Calculations on an H atom (neighbours Ga at 1.64 Å (which has 3 O), Zn at 1.74 Å (4 O); nearest O at 2.54 and 2.68 Å) at an O vacancy holding two H (charge +2; as one H on metal and a hydroxyl; the missing O was bonded to 1 Ga and 2 Zn; nearest metals Ga at 2.1 Å, Zn at 2.2 Å, Zn at 2.5 Å, Zn at 3.3 Å and Ga at 3.9 Å) in reduced-density amorphous InGaZnO₄ (ρ = 5.53 g cm⁻³) with HSE06 on r2SCAN geometries (remark: such values missed their lab check, which had only other elements; a learned potential made the glass) yield a ²H C_Q of 0.079 MHz and an asymmetry η_Q of the quadrupole coupling tensor of 0.27.